compound  space group  system  theory  average distance between the defect Si atom and 4 neighboring Si atoms [angstrom]
4H-silicon carbide  P6$_3$mc, no. 186  defect pair of phosphorus substituting for carbon and antisite silicon on the carbon sublattice, polytype 4H, total charge Q = +1, local symmetry Cs  HSE06 at r2SCAN's lattice  2.147